First-principles data

| Formula | Space group | Case | Functional | γ_surf [J/m²] |
|---|---|---|---|---|
| AlFe₂Pt₃ | Cmmm | (131) slab | r²SCAN | 1.58 |